hybrid DFT (HSE06) run on monoclinic ZrO2 [P21/c], Cl on O's site next to Nb on Zr's site, charge -1, spin 1/2, on the O site with 3 Zr at a mean 2.09 Å, about C1 symmetry, nucleus: Zr with 7 O at 2.06 to 2.30 Å, 3.4 Å from the atom with the most spin (remark: hardly checked against measurements for such a metal; the isotropic part lacks core polarization) finished: b(⁹¹Zr) (axial hf coupling, A∥ = a + 2b) = 0.49 MHz
r²SCAN on HSE06 geometries run on ordered Hf₀.₅Zr₀.₅O₂ [Pc], (Ti_Hf + Sr_Hf) complex, polar orthorhombic phase, Hf and Zr in alternate (001) planes, charge -1, spin 1/2, about C1 symmetry, nucleus: Zr with 7 O at 2.02 to 2.30 Å, 3.97 Å from the atom with the most spin (remark: this charge is never the stable one; the isotropic part lacks core polarization; in a test radical the isotropic part was over 25% off the all-electron value) finished: b(⁹¹Zr) (axial hf coupling, A∥ = a + 2b) = -5.61 MHz
DD-PBE0 on HSE06 geometries run on monoclinic hafnium oxide, (Zr_Hf + Nb_Hf) complex, charge 0, spin 1/2, about C1 symmetry, nucleus: Zr with 7 O at 2.04 to 2.27 Å, part of the defect, 3.92 Å from the atom with the most spin (remark: hardly checked against measurements for such a metal; the isotropic part lacks core polarization) finished: b(⁹¹Zr) (axial hf coupling, A∥ = a + 2b) = -0.55 MHz